1. SrYAgSe3 (Cmcm), (011) slab, top layer Ag, then Se, from the bulk band edges: DFT-HSE06 ionization energy 5.8 eV